Formula, Case, Theory, Remark, Result
non-crystalline In–Ga–Zn oxide with [In]:[Ga]:[Zn] = 1:1:2, "O atom (of a hydroxyl; neighbours Ga at 1.95 Å (which has 4 O), Zn at 2.01 Å (4 O), In at 2.35 Å (5 O); H at 0.981 Å; 0.98 Å from the defect) at interstitial H (charge +1; as a hydroxyl; nearest metals Ga at 2.5 Å, Zn at 2.6 Å, Zn at 2.6 Å, Ga at 2.7 Å and In at 2.7 Å), broadened by 1 eV, energy scale aligned to the experimental peak of ZnO", LAK with a full core hole on r2SCAN geometries, such values missed their lab check; a learned potential made the glass, photon energy at which the O K-edge absorption cross section first reaches 0.25 Mb 534.36 eV; centre of gravity of the oxygen K-edge X-ray absorption spectrum over 528–548 eV 539.51 eV; oxygen K-edge absorption peak energy (1st of 2 peaks) 536.0 eV; O K-edge absorption peak energy (2nd of 2 peaks) 539.0 eV
amorphous InGaZnO4 (cooled at 3 K/ps), "O atom (neighbours Zn at 1.98 Å (which has 4 O), In at 2.03 Å (4 O), In at 2.13 Å (6 O); 2.42 Å from the defect) at an O vacancy (charge +2; the missing O was bonded to 1 In, 1 Ga and 2 Zn; nearest metals Zn at 2.1 Å, Zn at 2.3 Å, In at 2.5 Å, Zn at 3.0 Å and Ga at 3.1 Å), 1 eV broadening, energy scale calibrated to ZnO's measured peak", LAK with a full core hole on r2SCAN geometries, such values missed their lab check; a learned potential made the glass; includes a lasting rearrangement of the glass, photon energy at which the O K-edge absorption cross section first reaches 0.25 Mb 530.78 eV; centre of gravity of the oxygen K-edge X-ray absorption spectrum over 528–548 eV 537.98 eV; oxygen K-edge absorption peak energy (1st of 2 peaks) 533.0 eV; O K-edge absorption peak energy (2nd of 2 peaks) 540.4 eV
non-crystalline In–Ga–Zn oxide with [In]:[Ga]:[Zn] = 4:2:3, "O atom (neighbours In at 2.10 Å (which has 5 O), Zn at 2.13 Å (4 O), In at 2.13 Å (6 O), In at 2.17 Å (5 O)), sample 3, generated by quenching, no defect introduced, smeared by 1 eV, energy axis anchored to the peak position measured for ZnO", r2SCAN with half a core hole, such values missed their lab check; a learned potential made the glass, photon energy at which the O K-edge absorption cross section first reaches 0.25 Mb 531.41 eV; centre of gravity of the oxygen K-edge X-ray absorption spectrum over 528–548 eV 538.64 eV; oxygen K-edge absorption peak energy (1st of 3 peaks) 534.1 eV; O K-edge absorption peak energy (2nd of 3 peaks) 538.7 eV; photon energy at the 3rd of 3 O K-edge absorption maxima 542.6 eV
non-crystalline In–Ga–Zn oxide with [In]:[Ga]:[Zn] = 10:1:1, "O atom (neighbours In at 2.14 Å (which has 6 O), In at 2.17 Å (6 O), In at 2.20 Å (6 O)), sample 1, generated by quenching, no defect introduced, smeared by 1 eV, energy axis anchored to the peak position measured for ZnO", r2SCAN with a full core hole, such values missed their lab check; a learned potential made the glass, photon energy at which the O K-edge absorption cross section first reaches 0.25 Mb 531.53 eV; centre of gravity of the oxygen K-edge X-ray absorption spectrum over 528–548 eV 537.88 eV; oxygen K-edge absorption peak energy (1st of 3 peaks) 533.2 eV; O K-edge absorption peak energy (2nd of 3 peaks) 537.5 eV; photon energy at the 3rd of 3 O K-edge absorption maxima 546.0 eV
non-crystalline In–Ga–Zn oxide with [In]:[Ga]:[Zn] = 5:1:3, "O atom (neighbours Zn at 1.98 Å (which has 4 O), In at 2.12 Å (5 O), In at 2.17 Å (5 O), In at 2.26 Å (6 O)), sample 4, generated by quenching, no defect introduced, smeared by 1 eV, energy axis anchored to the peak position measured for ZnO", r2SCAN with a full core hole, such values missed their lab check; a learned potential made the glass, photon energy at which the O K-edge absorption cross section first reaches 0.25 Mb 531.94 eV; centre of gravity of the oxygen K-edge X-ray absorption spectrum over 528–548 eV 538.20 eV; oxygen K-edge absorption peak energy (1st of 3 peaks) 534.2 eV; O K-edge absorption peak energy (2nd of 3 peaks) 538.6 eV; photon energy at the 3rd of 3 O K-edge absorption maxima 540.5 eV
non-crystalline In–Ga–Zn oxide with [In]:[Ga]:[Zn] = 3:1:2, "O atom (neighbours Zn at 1.96 Å (which has 4 O), Zn at 2.05 Å (4 O), In at 2.11 Å (5 O), In at 2.31 Å (6 O)), sample 1, generated by quenching, no defect introduced, smeared by 1 eV, energy axis anchored to the peak position measured for ZnO", r2SCAN with a full core hole, such values missed their lab check; a learned potential made the glass, photon energy at which the O K-edge absorption cross section first reaches 0.25 Mb 531.62 eV; centre of gravity of the oxygen K-edge X-ray absorption spectrum over 528–548 eV 538.55 eV; oxygen K-edge absorption peak energy (1st of 4 peaks) 534.8 eV; O K-edge absorption peak energy (2nd of 4 peaks) 537.8 eV; photon energy at the 3rd of 4 O K-edge absorption maxima 540.4 eV; energy of the 4th of 4 peaks in the oxygen K-edge X-ray absorption spectrum 547.1 eV
non-crystalline In–Ga–Zn oxide with [In]:[Ga]:[Zn] = 1:3:6, O atom (of those within 4 Å) whose 1s level changes most at an O vacancy (charge +2), r2SCAN with a full core hole, such values missed their lab check; a learned potential made the glass; some sites aren't minima in HSE06; some sites include a lasting rearrangement of the glass, "site-averaged O K-edge XANES onset energy (4 sites with 1 In, 1 Ga, and 2 Zn nearest neighbors, 0.25 Mb cross-section criterion, 1 eV broadening, energy scale aligned with the measured ZnO peak) 532.18 eV; spectral center of mass of the oxygen K-edge XAS within 528–548 eV, after 1 eV broadening and alignment to the measured ZnO peak, mean over 17 sites 538.58 eV; centre of gravity of the oxygen K-edge X-ray absorption from 528 to 548 eV, with 1 eV broadening and the energy scale set by the measured ZnO peak, smallest of 17 site values 538.16 eV; normalized first moment of the O K-edge XAS over 528–548 eV (1 eV broadening, energy axis aligned to the experimental ZnO peak, highest of 17 sites) 539.08 eV; O K-edge NEXAFS centroid variability between sites (1 SD, n = 17) 0.25 eV; spectral centroid E_c of the O K-edge absorption over 528–548 eV at 1 eV broadening, calibrated using the measured ZnO peak and averaged over the 3 sites with 2 Ga + 1 Zn coordination 538.66 eV"
non-crystalline In–Ga–Zn oxide with [In]:[Ga]:[Zn] = 2:1:2, "O atom (neighbours Zn at 2.10 Å (which has 6 O), In at 2.11 Å (6 O), In at 2.20 Å (5 O), In at 2.28 Å (6 O)), sample 4, generated by quenching, no defect introduced, smeared by 1 eV, energy axis anchored to the peak position measured for ZnO", r2SCAN with half a core hole, such values missed their lab check; a learned potential made the glass, photon energy at which the O K-edge absorption cross section first reaches 0.25 Mb 531.17 eV; centre of gravity of the oxygen K-edge X-ray absorption spectrum over 528–548 eV 538.34 eV; oxygen K-edge absorption peak energy (1st of 5 peaks) 532.7 eV; O K-edge absorption peak energy (2nd of 5 peaks) 535.0 eV; photon energy at the 3rd of 5 O K-edge absorption maxima 537.1 eV; energy of the 4th of 5 peaks in the oxygen K-edge X-ray absorption spectrum 539.3 eV
non-crystalline In–Ga–Zn oxide with [In]:[Ga]:[Zn] = 4:1:1, O atom (of those within 4 Å) whose 1s level changes most at an O vacancy (charge 0), r2SCAN with half a core hole, such values missed their lab check; a learned potential made the glass; some sites may ionize in a larger cell; some sites aren't minima in HSE06; some sites include a lasting rearrangement of the glass, "onset energy E_onset of the O K absorption edge at 0.25 Mb (average of 12 site values, 1 eV broadening, calibrated against the measured ZnO peak) 531.33 eV; O K-edge XANES onset energy (minimum across 12 sites, 0.25 Mb cross-section criterion, 1 eV broadening, energy scale aligned with the measured ZnO peak) 530.38 eV; highest site-resolved O K-edge NEXAFS onset (12 sites, threshold of 0.25 Mb, spectra broadened by 1 eV and calibrated to the experimental peak of ZnO) 532.17 eV; standard deviation (1σ) of the O K-edge absorption onset over 12 sites 0.55 eV; spectral center of mass of the oxygen K-edge XAS within 528–548 eV, after 1 eV broadening and alignment to the measured ZnO peak, mean over 12 sites 538.47 eV; centre of gravity of the oxygen K-edge X-ray absorption from 528 to 548 eV, with 1 eV broadening and the energy scale set by the measured ZnO peak, smallest of 12 site values 538.13 eV"
non-crystalline In–Ga–Zn oxide with [In]:[Ga]:[Zn] = 1:3:2, "O atom (neighbours Ga at 1.85 Å (which has 4 O), Ga at 1.88 Å (4 O), In at 2.12 Å (5 O); 3.12 Å from the defect) at an O vacancy (charge +2; the missing O was bonded to 1 In and 2 Ga; nearest metals Ga at 2.2 Å, In at 2.6 Å, Ga at 3.0 Å, Zn at 3.4 Å and In at 3.5 Å), broadened by 1 eV, energy scale aligned to the experimental peak of ZnO", LAK with a full core hole on r2SCAN geometries, such values missed their lab check; a learned potential made the glass; includes a lasting rearrangement of the glass, photon energy at which the O K-edge absorption cross section first reaches 0.25 Mb 532.22 eV; centre of gravity of the oxygen K-edge X-ray absorption spectrum over 528–548 eV 538.79 eV; oxygen K-edge absorption peak energy (1st of 4 peaks) 535.3 eV; O K-edge absorption peak energy (2nd of 4 peaks) 537.1 eV; photon energy at the 3rd of 4 O K-edge absorption maxima 539.4 eV; energy of the 4th of 4 peaks in the oxygen K-edge X-ray absorption spectrum 544.9 eV
a-InGaO (In:Ga = 1:1), "O atom (neighbours Ga at 1.95 Å (which has 3 O), In at 2.23 Å (6 O), In at 2.23 Å (6 O), In at 2.37 Å (6 O); 2.6 Å from the defect) at an O vacancy (charge 0; the missing O was bonded to 1 In and 2 Ga; nearest metals Ga at 1.7 Å, Ga at 1.7 Å, In at 2.5 Å, In at 2.9 Å and Ga at 3.2 Å), broadened by 1 eV, energy scale aligned to the experimental peak of ZnO", r2SCAN with half a core hole, such values missed their lab check; a learned potential made the glass, photon energy at which the O K-edge absorption cross section first reaches 0.25 Mb 531.55 eV; centre of gravity of the oxygen K-edge X-ray absorption spectrum over 528–548 eV 538.01 eV; oxygen K-edge absorption peak energy (1st of 2 peaks) 533.1 eV; O K-edge absorption peak energy (2nd of 2 peaks) 538.7 eV
a-InZnO (In:Zn = 1:3), "O atom (neighbours Zn at 1.98 Å (which has 4 O), Zn at 2.09 Å (4 O), In at 2.13 Å (5 O), In at 2.14 Å (5 O)), 1 eV broadening applied, energies calibrated with the experimental ZnO peak, for defect-free quenched realization 3 after reorganising to a lower-energy structure", r2SCAN with a full core hole, such values missed their lab check; a learned potential made the glass, photon energy at which the O K-edge absorption cross section first reaches 0.25 Mb 531.68 eV; centre of gravity of the oxygen K-edge X-ray absorption spectrum over 528–548 eV 538.52 eV; oxygen K-edge absorption peak energy (1st of 3 peaks) 533.2 eV; O K-edge absorption peak energy (2nd of 3 peaks) 535.1 eV; photon energy at the 3rd of 3 O K-edge absorption maxima 537.5 eV